DFT results

1. gaseous CFCl2I⁺, doublet, cation of: dichlorofluoroiodomethane: ωB97X-D3(BJ) Hirshfeld spin population on the F atom 0.00, lowest Hirshfeld spin population on one Cl atom 0.00, highest Hirshfeld spin population on one Cl atom 0.19, Hirshfeld spin population on the I atom 0.81
2. gaseous SiHFI, name: fluoroiodosilyl radical: ωB97X-D3(BJ) Hirshfeld spin population on the F atom 0.06, Hirshfeld spin population on the I atom 0.15
3. gaseous CH2FCl⁻, doublet, in loosely held pieces, anion of: chlorofluoromethane: ωB97X-D3(BJ) Hirshfeld spin population on the F atom 0.12, Hirshfeld spin population on the Cl atom 0.00